- gas-phase dissociative ionization e⁻ + TeH(OtBu) → TeH⁺ + OtBu + 2 e⁻: PBE0-D3(BJ)//ωB97X-D3(BJ) (remark: not checked against measurements) thermodynamic energy threshold E_thr at 0 K 11.04 eV
- bare TiN(100) surface, C atom (in CO; bonded to O, and to Ti of the surface) of the adsorbed product of the step W(CO)6 → W(CO)5* + CO*, at a coverage of 0.86/nm²: r²SCAN ΔSCF on r²SCAN+rVV10 geometries (remark: its lab check passed, but had no case like this; the program warned about the relaxation's electronic state; the product may have lower forms) C 1s core-level binding energy (CLBE, Fermi-level reference, aligned to one measured peak) 285.90 eV
- hydroxylated monoclinic HfO2(-111), with 2.3 terminal OH and 2.3 bridging OH per nm², surface Hf atom (bonded to 6 O and H; 1.6 Å below the adsorbate-free surface's top heavy atom; one of 2 alike) beside intact adsorbed BH3, coverage 0.76 per nm²: r²SCAN ΔSCF on r²SCAN+rVV10 geometries (remark: its lab check passed, but had no case like this; its calibration, in a metal, may not carry over; less sure for a transition metal in a compound) Hf 4f7/2 binding energy (referenced to the vacuum level of the adsorbate-free surface, calibrated to one measured line) 21.58 eV
- HfC [Fm-3m], Cd migration by the vacancy mechanism, on C's site, paired with a vacancy of C: PBEsol on r²SCAN geometries (remark: the same calculation in r2SCAN missed its lab check) activation energy for diffusion with a frozen-in vacancy concentration 3.55 eV